| compound | space group | theory | net magnetization [Bohr magnetons per atom] |
|---|---|---|---|
| KCu2PO4 | I4/mcm | HSE06 | 0.0 |
| SrLa16Au24Al7 | Cm | r²SCAN | 0.0 |
| CuCoO2 | P42/mmc | r2SCAN+U | 0.0 |
| Ba3AgN | Pm-3m | GGA-PBEsol | 0.0 |